Computed values

When the etch step (*O)SiF3 + HCOOH(g) → *OH + SiF3(OCHO)(g) (HCOOH breaking the last Si-O back bond; once the site has reacted with 2 HF) on OH-functionalized amorphous SiO2 at 4.1 OH/nm² (Si site with initial Si-F bond lengths of 1.56, 1.57 and 1.57 Å and Si-O of 1.60 Å, cleavage of the 1.60 Å bond, 1.45 nm² surface cell) is calculated with rev-vdW-DF2//r2SCAN+rVV10 (remark: not checked against measurements; one patch of a glass that a learned potential made; one site of one small amorphous model; the surface is metastable, as it has a lower form), the energy change on adsorption of the intact reactant (negative if bound) is -0.55 eV, the ΔE_rxn with reactants and products at infinite separation is 0.57 eV, the E(separated products) − E(separated reactants) at the best site found is 0.37 eV and the energy change on forming the adsorbed products from the separated reactants is 0.23 eV.